Si adatom layer on the (110) face of molybdenum, slab cell with a surface area of 1.12 nm² by rev-vdW-DF2 → WF at 8.0 per nm² 5.05 eV, Δq_Bader per adsorbate (mean, negative for electron gain) at 8.0 nm⁻² -0.18 e, WF at 10.7 per nm² 5.19 eV, Δq_Bader per adsorbate (mean, negative for electron gain) at 10.7 nm⁻² -0.15 e, WF at 14.3 per nm² 4.97 eV, Δq_Bader per adsorbate (mean, negative for electron gain) at 14.3 nm⁻² -0.12 e
an adlayer of atomic O on Si-terminated TaSi2(10-12), 1.53 nm² cell by rev-vdW-DF2 (remark: the surface itself rearranges; lies above a mixture of thinner and denser layers in rev-vdW-DF2) → WF at 5.9 per nm² 4.90 eV, Δq_Bader per adsorbate (mean, negative for electron gain) at 5.9 nm⁻² -1.54 e, WF at 7.9 per nm² 4.88 eV, Δq_Bader per adsorbate (mean, negative for electron gain) at 7.9 nm⁻² -1.53 e, WF at 9.8 per nm² 5.06 eV, Δq_Bader per adsorbate (mean, negative for electron gain) at 9.8 nm⁻² -1.53 e
wolfram (W) (Im-3m, no. 229), freestanding [110]-oriented nanowire, 0.43 nm in diameter,, 4 atoms per period by PBEsol on rescaled r2SCAN geometries (remark: this method missed its lab check on elements' work functions) → WF 3.80 eV
SiH3-covered Sc/Si-terminated ScSi(010) (c < a < b setting), slab cell with a surface area of 1.16 nm² by rev-vdW-DF2 (remark: at best metastable in rev-vdW-DF2) → WF at 8.6 per nm² 4.65 eV, Δq_Bader per adsorbate (mean, negative for electron gain) at 8.6 nm⁻² -0.42 e
coherent epitaxial Ag film on Au(100), 3 atomic layers by r2SCAN+rVV10 → work function (WF) 4.27 eV, nearest-neighbor distance from the first layer to substrate Au 2.89 angstrom, QTAIM (Bader) charge per atom of the first layer 0.12 e, size of the outermost atomic layer's Hirshfeld spin moment, per atom 0.00 μ_B, d-band center (ε_d) of the topmost layer relative to E_F -4.33 eV
initially bare Cu(111), after adsorbing 18.2 Br per nm², 0.66 nm² cell by r2SCAN+rVV10 (remark: a rebuilt layer, which a real surface needn't reach; this method missed its lab check on level shifts) → work function (WF) 5.91 eV, work function change relative to the unmodified surface 0.96 eV
titanium monosilicide (TiSi) (Pnma, no. 62), freestanding [100]-oriented nanowire, 0.42 nm in diameter,, 6-atom Ti3Si3 repeat unit by r2SCAN (remark: this method missed its lab check on elements' work functions; partly reconstructed from the ideal cut; magnetic here, unlike the bulk, perhaps spuriously; counted from a Fermi level inside its gap) → WF 4.23 eV
C5H5 overlayer on Al-terminated Al3Ta(110), slab cell with a surface area of 1.4 nm² by rev-vdW-DF2 → WF at 0.7 per nm² 4.04 eV, Δq_Bader per adsorbate (mean, negative for electron gain) at 0.7 nm⁻² -0.76 e, WF at 1.4 per nm² 4.11 eV, Δq_Bader per adsorbate (mean, negative for electron gain) at 1.4 nm⁻² -0.76 e, WF at 2.2 per nm² 4.20 eV, Δq_Bader per adsorbate (mean, negative for electron gain) at 2.2 nm⁻² -0.76 e
bare TiN(100), inhibitor layer of butylamine (bound by BuNH2 → C4H10N* + ½ H2), 1.78 nm² cell, 0.6 molecules per nm² by r2SCAN+rVV10 → surface work function 2.78 eV
an adlayer of SiCl on Ni/Si-terminated NiSi(010) (axes b < a < c), 1.16 nm² cell by rev-vdW-DF2 → WF at 0.9 per nm² 5.17 eV, Δq_Bader per adsorbate (mean, negative for electron gain) at 0.9 nm⁻² 0.10 e, WF at 6.9 per nm² 5.65 eV, Δq_Bader per adsorbate (mean, negative for electron gain) at 6.9 nm⁻² 0.16 e, WF at 7.8 per nm² 5.50 eV, Δq_Bader per adsorbate (mean, negative for electron gain) at 7.8 nm⁻² 0.15 e
pseudomorphic Os on Au(111), 3 monolayers by r2SCAN+rVV10 → work function (WF) 5.15 eV, nearest-neighbor distance from the first layer to substrate Au 2.83 angstrom, QTAIM (Bader) charge per atom of the first layer 0.06 e, size of the outermost atomic layer's Hirshfeld spin moment, per atom 0.00 μ_B, d-band center (ε_d) of the topmost layer relative to E_F -1.55 eV
CHC overlayer on θ-CuAl2(001) with Al termination, slab cell with a surface area of 1.46 nm² by rev-vdW-DF2 (remark: the surface itself rearranges; may be far too high, as forms that rebuild the surface were set aside) → WF at 8.2 per nm² 3.55 eV, WF at 9.6 per nm² 3.69 eV
ruthenium silicide Ru2Si (Pnma, no. 62), freestanding [010]-oriented nanowire, 0.45 nm in diameter,, 5-atom Ru3Si2 repeat unit by RPBE on rescaled r2SCAN geometries (remark: this method missed its lab check on elements' work functions) → WF 4.17 eV
Ir (Fm-3m), free-standing 0.63 nm diameter [110] nanowire, 6 atoms per repeat by PBEsol on rescaled r2SCAN geometries (remark: this method missed its lab check on elements' work functions; the relaxation wasn't fully converged) → WF 5.28 eV
lone Sr atom on substrate-free pristine single-layer graphene, as-landed position, N_sheet = 72 with PBC by r2SCAN+rVV10 → adatom-side work function 3.22 eV
pseudomorphic nickel on a bare TaC (100) surface, 3 atomic layers by r2SCAN+rVV10 → work function (WF) 4.10 eV, nearest-neighbor distance from the first layer to substrate C 1.86 angstrom, QTAIM (Bader) charge per atom of the first layer -0.04 e, size of the outermost atomic layer's Hirshfeld spin moment, per atom 1.06 μ_B, d-band center (ε_d) of the topmost layer relative to E_F -2.01 eV
bare Ru(0001), full inhibitor layer of methanesulfonic acid (bound by MeSO3H → CH3SO3* + ½ H2), 1.57 nm² cell, 5.7 molecules per nm² by r2SCAN+rVV10 → surface work function 2.64 eV
single Nb atom on free-standing graphene with a four-atom hole made by removing one C and the three atoms bonded to it, whose 6 rim atoms each carry one H, as-landed position, N_sheet = 74 with PBC by r2SCAN+rVV10 → adatom-side work function 3.92 eV
osmium (Os) (P63/mmc, no. 194), freestanding [0001]-oriented nanowire, 0.46 nm in diameter,, 5 atoms per period by r2SCAN (remark: this method missed its lab check on elements' work functions; the relaxation wasn't fully converged; magnetic here, unlike the bulk, perhaps spuriously) → WF 4.49 eV
coherent epitaxial Ta film on Al(100), 3 atomic layers by r2SCAN+rVV10 → work function (WF) 4.90 eV, nearest-neighbor distance from the first layer to substrate Al 2.83 angstrom, size of the outermost atomic layer's Hirshfeld spin moment, per atom 0.00 μ_B, d-band center (ε_d) of the topmost layer relative to E_F 1.03 eV
O adatom overlayer on Co/Si-terminated CoSi2(110), slab cell with a surface area of 1.21 nm² by rev-vdW-DF2 (remark: the surface itself rearranges; at best metastable in rev-vdW-DF2; may be far too high, as forms that rebuild the surface were set aside) → WF at 17.3 per nm² 5.88 eV, Δq_Bader per adsorbate (mean, negative for electron gain) at 17.3 nm⁻² -1.56 e
elemental tantalum (Ta) (Im-3m, no. 229), free-standing (110) slab, 1.87 nm thick,, 8 monolayers by r2SCAN (remark: this method missed its lab check on elements' work functions) → WF 4.83 eV
pseudomorphic Co on bare TiN(100), 2 monolayers by r2SCAN+rVV10 → work function (WF) 3.96 eV, nearest-neighbor distance from the first layer to substrate N 1.95 angstrom, QTAIM (Bader) charge per atom of the first layer -0.04 e, size of the outermost atomic layer's Hirshfeld spin moment, per atom 2.03 μ_B, d-band center (ε_d) of the topmost layer relative to E_F -1.79 eV
metallic rhodium (Rh) (Fm-3m, no. 225), free-standing (100) slab, 1.14 nm thick,, 6 monolayers by PBEsol on rescaled r2SCAN geometries (remark: this method missed its lab check on elements' work functions) → WF 5.22 eV
Al(CH3)/Ni(111), slab cell with a surface area of 0.85 nm² by rev-vdW-DF2 (remark: at best metastable in rev-vdW-DF2; lies above a mixture of thinner and denser layers in rev-vdW-DF2) → WF at 11.8 per nm² 3.92 eV, Δq_Bader per adsorbate (mean, negative for electron gain) at 11.8 nm⁻² 1.01 e
adlayer of NH2 on Si-terminated IrSi(011) (axes b < a < c), slab cell with a surface area of 1.57 nm² by rev-vdW-DF2 (remark: the surface itself rearranges; may be far too high, as forms that rebuild the surface were set aside) → WF at 14.6 per nm² 2.58 eV, Δq_Bader per adsorbate (mean, negative for electron gain) at 14.6 nm⁻² -0.62 e
adlayer of NiCp on Al/Ni-terminated NiAl(110), slab cell with a surface area of 0.94 nm² by rev-vdW-DF2 → WF at 1.1 per nm² 4.39 eV, Δq_Bader per adsorbate (mean, negative for electron gain) at 1.1 nm⁻² -0.62 e, WF at 2.1 per nm² 4.28 eV, Δq_Bader per adsorbate (mean, negative for electron gain) at 2.1 nm⁻² -0.59 e, WF at 3.2 per nm² 4.27 eV, Δq_Bader per adsorbate (mean, negative for electron gain) at 3.2 nm⁻² -0.68 e
tungsten silicide (WSi2) (I4/mmm, no. 139), free-standing (110) slab, 0.68 nm thick,, 3 atomic layers thick, top surface covered by an ordered oxygen overlayer at 5.6 atoms nm⁻² by RPBE on rescaled r2SCAN geometries (remark: this method missed its lab check on elements' work functions) → mean work function φ (upper and lower surfaces) 4.50 eV
pseudomorphic silver on a bare TiN (100) surface, 2 atomic layers by r2SCAN+rVV10 → work function (WF) 4.27 eV, nearest-neighbor distance from the first layer to substrate N 2.39 angstrom, QTAIM (Bader) charge per atom of the first layer -0.02 e, size of the outermost atomic layer's Hirshfeld spin moment, per atom 0.00 μ_B, d-band center (ε_d) of the topmost layer relative to E_F -4.37 eV
(CH3)3CN adlayer on the Si-terminated (10-11) surface of hexagonal MoSi2, slab cell with a surface area of 1.07 nm² by rev-vdW-DF2 → WF at 3.7 per nm² 3.47 eV, Δq_Bader per adsorbate (mean, negative for electron gain) at 3.7 nm⁻² -1.45 e
SiH3-covered Co/Si-terminated CoSi(100), slab cell with a surface area of 1.17 nm² by rev-vdW-DF2 → WF at 4.3 per nm² 4.65 eV, Δq_Bader per adsorbate (mean, negative for electron gain) at 4.3 nm⁻² 0.07 e, WF at 5.1 per nm² 4.66 eV, Δq_Bader per adsorbate (mean, negative for electron gain) at 5.1 nm⁻² 0.07 e, WF at 6.0 per nm² 4.64 eV, Δq_Bader per adsorbate (mean, negative for electron gain) at 6.0 nm⁻² 0.08 e
one Ti atom on free-standing graphene with a six-atom hole (one ring) whose 6 rim atoms are replaced by O, where it lands, in a periodic sheet of 66 atoms by r2SCAN+rVV10 → adatom-side work function 3.24 eV